Simulation summary

crystal & space group & method & remark & MgSbTe$_2$Br–MgAsTe$_2$Br mixing energy (C2/m endmembers as reference) [meV atom⁻¹] \\
\hline
Mg2SbAsTe4Br2 & Cm & HSEsol & doubtful: it includes the strain energy of another functional's geometry & 2.278 \\